Q: What does HSE06 at r²SCAN's lattice give for Mg on Ga's site next to O on P's site in zinc-blende GaP (F-43m) (charge 0, C3v symmetry) (remark: the cell may be too small)?
A: The bond length Mg-O (at the defect, 64-site cell, one k-point) is 2.099 Å.